First-principles data

According to ωB97M-V/SMD//B3LYP-D4 with no outer waters, [Fe(C2H8N2)(OH)(H2O)3]²⁺ in aqueous solution (octahedral, sextet, ligand bound by 2 amine N; ligand, in any protonation state: ethylenediamine) has a Wiberg bond order from Fe to the ligand's amine N of 0.29, a Wiberg bond order from Fe to hydroxide of 0.66, a lowest Wiberg bond order from Fe to water of 0.15 and a highest Wiberg bond order from Fe to water of 0.20.